Simulation summary

orthorhombic titanium monosilicide (TiSi) (space group Cmmm, orthorhombic), under biaxial strain of +1.5% in the (001) plane / PBE / lowest Γ-point phonon frequency excluding acoustic modes (imaginary reported as negative) 119.7 cm⁻¹
VWO5 (space group Pmn21), no spin / PBE / density of states N(E) averaged over approximately E_F ± 0.4 eV 0.353 states/eV per atom / energy relative to the ferromagnetically initialized configuration 151.8 meV per V atom
ZrTi6N7 (space group R-3m), at 20 GPa / GFN1-xTB (tight binding) / mean atomic volume 8.6 Å^3/atom
cubic ZrCa6O8 (space group Fm-3m, cubic) / SevenNet-0 (machine-learned potential) / enthalpy of formation -3.07 eV/atom
Ir2Pd (space group I4/mmm), -1.5% uniaxial strain along [001] / SCAN / density of states N(E) averaged over approximately E_F ± 0.2 eV 1.056 states/eV per atom / E_strained − E_unstrained 2.795 meV atom⁻¹ / σ (uniaxial, tension positive) -4.662 GPa
NaCl-type lithium bromide, +5.4% [001]/[110] shear strain / PBEsol / E_strained − E_unstrained 3.568 meV atom⁻¹ / shearing stress 1.067 GPa
orthorhombic WZrSi4 (space group F222, orthorhombic) / LDA / density of states N(E) averaged over approximately E_F ± 0.2 eV 0.296 states/eV per atom
monoclinic ordered YSc1.5Al0.5N3 (space group Cm, monoclinic) / HSE06 / computed bandgap energy 1.34 eV
Pb2ZrTiO6 (space group P4mm) / PBEsol / computed bandgap energy 2.37 eV
monoclinic ordered Hf0.5Ti0.5NbSi2 (space group Pm, monoclinic), under biaxial strain of -0.75% in the (100) plane / r2SCAN / a-axis lattice constant 5.100 Å / b-axis lattice constant 3.689 Å / c-axis lattice parameter 6.542 Å / mass per unit volume 7.077 g/cm3 / mean nearest-neighbour distance 2.501 Å / minimum first-shell distance around Nb 2.596 Å
Janus SnSSe (space group P3m1), +0.75% biaxial strain in the (0001) plane / LDA (remark: doubtful) / harmonic average of the effective mass of holes over crystal directions 0.597 m0
K2SbNbO6 (space group P4/mmm) / PBEsol (remark: doubtful) / harmonic average of the effective mass of holes over crystal directions 1.211 m0
tetragonal AlNiCoTi (space group P4mm, tetragonal) / PBE / mean atomic volume 12.7 Å^3/atom
monoclinic V6CN5 (space group P2/m, monoclinic), +2% biaxial (001) strain at constant perpendicular cell length / PBEsol / density of states N(E) averaged over approximately E_F ± 0.4 eV 0.814 states/eV per atom / E_strained − E_unstrained 15.94 meV atom⁻¹ / average in-plane stress (σ_xx + σ_yy)/2 (tensile > 0) 14.32 GPa
cubic BeAu (space group Pm-3m, cubic) / PBEsol / density of states N(E) averaged over approximately E_F ± 0.2 eV 0.233 states/eV per atom / mean magnitude of the group velocity on the Fermi surface 13.29 10⁵ m/s / G_H 53.68 GPa / VRH Young's modulus 145.5 GPa / E − E(P213) 24.39 meV atom⁻¹
cubic PtTiMo6 (space group Pm-3, cubic) / WC (remark: doubtful) / density of states N(E) averaged over approximately E_F ± 0.2 eV 0.489 states/eV per atom